Calculated properties

Q: What does r2SCAN+U give for Cd₂Mn₂O₇ [P-1]?
A: The distance between the nearest manganese and oxygen atoms is 1.66 Å and the distance between the nearest cadmium and oxygen atoms is 2.22 Å.

Q: What does r2SCAN give for Pt₅Ge₂ [C2/c]?
A: The distance between the nearest platinum and germanium atoms is 2.46 Å.